Simulation summary

compound & symmetry & theory & result \\
\hline
YNi$_4$Rh & Cmmm & r2SCAN & DOS at the Fermi level 0.84 per eV per atom \\
La2ScSbO7 & Imma & r2SCAN & elastic constant C$_{44}$ 95.5 GPa; elastic constant C$_{55}$ 92.4 GPa; elastic constant C$_{66}$ 81.3 GPa \\